When [Co(C2H8N2)(OH)(H2O)3]2+ in water (octahedral, singlet, ligand bound by 2 amine N; ligand, in any protonation state: ethylenediamine) is calculated with ωB97M-V/SMD//B3LYP-D4 with no outer waters, the intrinsic atomic orbital charge on Co is 1.38 e, the intrinsic atomic orbital charge on the ethylenediamine ligand is 0.68 e, the mean intrinsic atomic orbital charge per water ligand is 0.17 e, the intrinsic atomic orbital charge on the hydroxide ligand is -0.56 e and the intrinsic atomic orbital charge on the most positive H is 0.446 e.

When aqueous [Co(C2H2N3)(C2H3N3)(H2O)4]⁺ (octahedral, quartet, ligand bound by 2 ring N, protonated at ring N; ligand, in any protonation state: 1,2,4-triazole) is calculated with ωB97M-V/SMD//B3LYP-D4 with no outer waters, the intrinsic atomic orbital charge on Co is 1.39 e, the intrinsic atomic orbital charge on the C2H3N3 ligand is 0.17 e, the intrinsic atomic orbital charge on the C2H2N3 ligand is -0.76 e, the mean intrinsic atomic orbital charge per water ligand is 0.05 e, the intrinsic atomic orbital charge on the most positive H is 0.431 e and the spin population on Co is 2.78.